DFT results

r2SCAN with spin-orbit coupling run on Mo3NaSe5Tc3Te3 in R3 finished: spin splitting at the conduction edge in r2SCAN = 50 meV, valley splitting of the valence edge in r2SCAN = 0.000 meV